Simulation summary

| Crystal | Case | Method | Remark | Result |
|---|---|---|---|---|
| clean monoclinic ZrO2(-111) slab | surface Zr atom (bonded to 6 O, and to N of the adsorbate; 0.8 Å below the adsorbate-free surface's top heavy atom) beside the adsorbed product of the step SiMe3(NMe2) → SiMe3* + NMe2*, coverage 0.75 per nm² | PBEsol ΔSCF on r²SCAN+rVV10 geometries | its lab check passed, but had no case like this; its calibration, in a metal, may not carry over; the product may have lower forms; less sure for a transition metal in a compound | zirconium 3d5/2 ionisation energy referred to the adsorbate-free surface's vacuum level after calibration against a single measured line 186.56 eV |
| α-cristobalite SiO2(101) with 4.9 Q³ silanols/nm² | Zr atom (bonded to 4 I, and to O of the surface) of intact adsorbed ZrI4, coverage 0.61 per nm² | r²SCAN ΔSCF on r²SCAN+rVV10 geometries | its lab check passed, but had no case like this; its calibration, in a metal, may not carry over; less sure for a transition metal in a compound | zirconium 3d5/2 ionisation energy referred to the adsorbate-free surface's vacuum level after calibration against a single measured line 187.44 eV |
| p(2×2)-O/Ir(111) (0.25 ML, fcc hollow) | Zr atom (bonded to 4 N, and to O and Ir of the surface) of intact adsorbed Zr(NMe2)4, coverage 0.98 per nm² | r²SCAN ΔSCF on r²SCAN+rVV10 geometries | its lab check passed, but had no case like this; its calibration, in a metal, may not carry over; less sure for a transition metal in a compound | Zr 3d5/2 BE (vs. EF, one-point calibration to experiment) 180.13 eV |
| β-Si3N4(0001) surface with 6.0 NH2 and 6.0 NH groups per nm² | Zr atom (in C4H14N3Zr; bonded to 3 N, and to 2 N of the surface) of the adsorbed product of the step N-Zr(NMe2)3* + NH3 → N-Zr(NH2)(NMe2)2* + HNMe2 (earlier: Zr(NMe2)4 binds at N-H and loses NMe2 as HNMe2), coverage 0.67 per nm² | r²SCAN ΔSCF on r²SCAN+rVV10 geometries | its lab check passed, but had no case like this; its calibration, in a metal, may not carry over; the product may have lower forms; less sure for a transition metal in a compound | zirconium 3d5/2 ionisation energy referred to the adsorbate-free surface's vacuum level after calibration against a single measured line 184.18 eV |